Calculated properties

Task: estimate the transition-state theory on HSE06-D3(BJ)//r²SCAN+rVV10 result for the reaction O-H* + Hf(MeCp)2Me(OMe) → O-Hf(MeCp)2(OMe)* + CH4 (Hf(MeCp)2Me(OMe) = methoxo(methyl)bis(methylcyclopentadienyl)hafnium) at a full inhibitor layer of trimethoxy(propyl)silane (bound by Si(nPr)(OMe)3 + H* → SiC5H13O2* + CH4O; 2.8 per nm²), less one molecule per cell, on amorphous SiO$_2$ with 4.1 OH per 100 Å² of surface (10 Pa gas pressure, 1.45 nm² cell) (remark: not checked against measurements; an unconfirmed saddle; one patch of a glass that a learned potential made; the slab has a lower form; with estimated vibrations).
Answer: log10 of the rate constant of the reaction from the adsorbed state in s⁻¹ (250 °C) 0.4

Q: What does transition-state theory on HSE06-D3(BJ)//r²SCAN+rVV10 give for the reaction N-H* + Mo(NtBu)2(NMe2)2 → N-Mo(NtBu)(NHtBu)(NMe2)2* (Mo(NtBu)2(NMe2)2 = bis(tert-butylimido)bis(dimethylamido)molybdenum) on amorphous Si3N4 with 4.3 NH2 and 4.3 NH per nm² (2.33 nm² cell, gas at 10 Pa) (remark: r2SCAN+rVV10 missed its lab check on sticking probabilities; a lower path may exist; its edge-sharing tetrahedra may be unusually reactive; one patch of a glass that a learned potential made; the slab has a lower form; with estimated vibrations)?
A: The log10 of the rate constant of the reaction from the adsorbed state in s⁻¹ (250 °C) is -4.6.

Task: estimate the transition-state theory on ωB97M-V//r²SCAN+rVV10 result for the reaction O-H* + Ru(cymene)(chd) → O-Ru(chd)(cymene·H)* (Ru(cymene)(chd) = (1,3-cyclohexadiene)(p-cymene)ruthenium) on amorphous HfO$_2$ with 6.7 OH per 100 Å² of surface (10 Pa gas pressure, 1.19 nm² cell) (remark: r2SCAN+rVV10 missed its lab check on sticking probabilities; a lower path may exist; one patch of a glass that a learned potential made; with estimated vibrations).
Answer: log10 of the rate constant of the reaction from the adsorbed state in s⁻¹ (250 °C) -8.5

Task: estimate the transition-state theory on rev-vdW-DF2//r²SCAN+rVV10 result for the reaction Mo(CO)6 → Mo(CO)5* + CO* at a full inhibitor layer of thiophene (bound by thiophene → C4H4S*; 2.7 per nm²) on pristine W(110) (10 Pa gas pressure, 1.48 nm² cell) (remark: not checked against measurements; from a constrained structure, not a true saddle; the top may be a constrained point on the way into the layer; with estimated vibrations).
Answer: log10 of the rate constant of the reaction from the adsorbed state in s⁻¹ (250 °C) 2.8

Q: What does transition-state theory on ωB97M-V//r²SCAN+rVV10 give for the reaction [C5H7O2]* + Mo(MeCp)(CO)2(NO) → [C5H7O2]Mo(MeCp)(CO)(NO)* + CO (Mo(MeCp)(CO)2(NO) = dicarbonyl(methylcyclopentadienyl)(nitrosyl)molybdenum) at a full inhibitor layer of acetylacetone (enol) (bound by Hacac + OH* → C5H7O2* + H2O; 3.6 per nm²), less one molecule per cell, on amorphous Al2O3 with 7.2 OH per nm² (1.11 nm² cell, gas at 10 Pa) (remark: not checked against measurements; an unconfirmed saddle; one patch of a glass that a learned potential made; the slab has a lower form; with estimated vibrations)?
A: The log10 of the rate constant of the reaction from the adsorbed state in s⁻¹ (250 °C) is -9.5.

Q: What does transition-state theory on rev-vdW-DF2//r²SCAN+rVV10 give for the reaction RuO4 → RuO3* + O* at a full inhibitor layer of butylamine (bound by BuNH2 → C4H10N* + ½ H2; 6.1 per nm²) on pristine Cu(111) (10 Pa gas pressure, 1.48 nm² cell) (remark: not checked against measurements; from a constrained structure, not a true saddle; the adsorbed precursor is ionized, so this holds only at about one per cell; the rate leaves out the wait in a deeper state, so may be far too fast; the top may be a constrained point on the way into the layer; with estimated vibrations)?
A: The log10 of the rate constant of the reaction from the adsorbed state in s⁻¹ (250 °C) is -5.5.

Task: estimate the transition-state theory on rev-vdW-DF2//r²SCAN+rVV10 result for the reaction Hf(NEtMe)4 → Hf(NEtMe)3* + NEtMe* (Hf(NEtMe)4 = tetrakis(ethylmethylamido)hafnium) at a full inhibitor layer of butanethiol (bound by BuSH → C4H9S* + ½ H2; 5.7 per nm²) on bare Ru(0001) (1.57 nm² cell, gas at 10 Pa) (remark: not checked against measurements; a surface atom is drawn up, over an unknown barrier; from a constrained structure, not a true saddle; the top may be a constrained point on the way into the layer; with estimated vibrations).
Answer: log10 of the rate constant of the reaction from the adsorbed state in s⁻¹ (250 °C) -62.5

Task: estimate the transition-state theory on rev-vdW-DF2//r²SCAN+rVV10 result for the reaction [C4H10O3P]H* + MoCl5 → [C4H10O3P]MoCl4* + HCl at a full inhibitor layer of butylphosphonic acid (bound by BuPO3H2 + OH* → PC4H10O3* + H2O; 4.5 per nm²) on hydroxylated monoclinic ZrO2(-111), with 4.5 bridging OH per nm² (1.33 nm² cell, gas at 10 Pa) (remark: not checked against measurements; a higher saddle may lie on the way; an unconfirmed saddle; the reference layer relaxed to a lower form; with estimated vibrations).
Answer: log10 of the rate constant of the reaction from the adsorbed state in s⁻¹ (400 °C) -0.2

Task: estimate the transition-state theory on rev-vdW-DF2//r²SCAN+rVV10 result for the reaction C6H11* + H2 → C6H12 + H* at a full inhibitor layer of 3-hexyne (bound by hexyne + H* → C6H11*; 2.7 per nm²) on amorphous TiO2 with 4.1 OH per nm² (1.46 nm² cell, gas at 10 Pa) (remark: r2SCAN+rVV10 missed its lab check on layers' densities and losses; one patch of a glass that a learned potential made; with estimated vibrations).
Answer: log10 of the rate constant of the reaction from the adsorbed state in s⁻¹ (250 °C) -19.1

Task: estimate the transition-state theory on rev-vdW-DF2//r²SCAN+rVV10 result for the reaction MoO2Cl2 → MoO2Cl* + Cl* on a-MoO$_3$ with 4.1 OH/nm² (Mo native oxide model) (10 Pa gas pressure, 1.46 nm² cell) (remark: this method missed its lab check on sticking probabilities; a lower path may exist; from a constrained structure, not a true saddle; one patch of a glass that a learned potential made; with estimated vibrations).
Answer: log10 of the rate constant of the reaction from the adsorbed state in s⁻¹ (250 °C) 9.2

Q: What does transition-state theory on optB88-vdW//r²SCAN+rVV10 give for the reaction [C6H5N]H* + WF6 → [C6H5N]WF5* + HF at a full inhibitor layer of aniline (bound by aniline → C6H6N* + ½ H2; 4.5 per nm²), less one molecule per cell, on clean TiN(100) surface (10 Pa gas pressure, 1.78 nm² cell) (remark: not checked against measurements; from a constrained structure, not a true saddle; the adsorbed precursor is ionized, so this holds only at about one per cell; the top may be a constrained point on the way into the layer; with estimated vibrations)?
A: The log10 of the rate constant of the reaction from the adsorbed state in s⁻¹ (400 °C) is 8.7.

Task: estimate the transition-state theory on HSE06-D3(BJ)//r²SCAN+rVV10 result for the reaction AlMe3 → AlMe2* + Me* (AlMe3 = trimethylaluminium) on Cu$_2$O(100) with 5.6 bridging OH/nm² (model of native copper oxide) (10 Pa gas pressure, 1.43 nm² cell) (remark: r2SCAN+rVV10 missed its lab check on sticking probabilities; the saddle covers only part of the step; with estimated vibrations).
Answer: log10 of the rate constant of the reaction from the adsorbed state in s⁻¹ (250 °C) -1.1